crystal; space group; system; method; result
Cu2NiTiO4; C2/m; -; r2SCAN+U; "maximum local magnetic moment 1.67 μB; saturation magnetization 0.00 T; energy advantage of parallel spin alignment over the best alternative arrangement -4 meV per magnetic atom"
Cu3Zn2Ga; No. 13; -; r2SCAN; "transport spin polarisation Pt (negative for minority spin) 0.00 %; lowest Drude plasma frequency in any crystal direction 7.99 eV; plasma frequency maximized over polarization directions 8.31 eV; ρλ 8.8 10⁻¹⁶ Ω m²; resistivity times electron mean free path along the axis where the product is smallest 8.4 10⁻¹⁶ Ω m²; resistivity–mean free path product along the least favorable axis 9.4 10⁻¹⁶ Ω m²"
Zn7BeTe8; No. 216; -; r2SCAN+rVV10; "pressure derivative of the average refractive index (dn/dP) -1.65 10⁻³ per GPa; stress-optical constant C_max 30.78 per TPa; maximum acousto-optic figure of merit M2 for longitudinal waves 9.08 10⁻¹⁵ s³/kg; max. Brillouin FOM (n⁷p²/ρv) 65.9 10⁻⁹ m² s/kg"
Rb6MnInO6; No. 4; -; r2SCAN+U; incompressibility 35 GPa
triclinic CaGe2O5; -; -; derived from HSE06, and from the Bethe-Salpeter equation (on r2SCAN's bands, from G0W0's gap), with any spin-orbit correction; excitation energy of the lowest optically active exciton, including any spin-orbit correction 5.54 eV
LaSiTe3; R-3; -; HSE06; atomic volume 39.3 Å^3/atom
Cu2PdO3; Cccm; -; r2SCAN+U; atomic volume 11.3 Å^3/atom
FeTeSe(110) surface; No. 31; NSP calculation; r2SCAN+rVV10; surface energy per unit area 0.92 J/m²